DFT results

We ran r²SCAN+U on Mg2V3O8 (C2/m, monoclinic) and found that its ΔE to next VB (same spin) is 0.05 eV. When Dy3BeCrS7 (P6_3, hexagonal) is calculated with r2SCAN (remark: 4f levels left out; 4f moments left out), the rate of change of the band gap with pressure is -44.9 meV/GPa, the calculated change in band gap per unit volumetric strain is 2.77 eV, the calculated volume deformation potential of the minimum direct band gap is 2.60 eV, the volume dependence of the magnetic moment, ∂ln m/∂ln V is 0.20 and the hydrostatic bulk modulus is 61.8 GPa. We ran r2SCAN on Mg6CrN5 (P6_3/mcm, hexagonal) (remark: elastically unstable) and found that its stiffness coefficient c11 is 188 GPa, its stiffness coefficient c12 is 108 GPa, its stiffness coefficient c13 is 35.6 GPa, its stiffness coefficient c33 is 240 GPa and its stiffness coefficient c44 is -24.6 GPa. When Ti15TaO32 (P-4m2, tetragonal) is calculated with r²SCAN+U, the (ρλ)_max (worst transport axis) is 462 ×10⁻¹⁶ Ω m².